First-principles data

rutile MgF2, argon interstitial (Ar_i) by r²SCAN (remark: the guest may have taken a host atom's site; this charge state isn't settled) -> QTAIM charge of the Ar atom with the defect in the +1 charge state -0.01 e